DFT results

gaseous Al(NCO)2, name: bis(isocyanato)aluminium by ωB97M-V//ωB97X-D3(BJ) => root-mean-square radius of the orbital emptied by vertical ionization 1.8 Å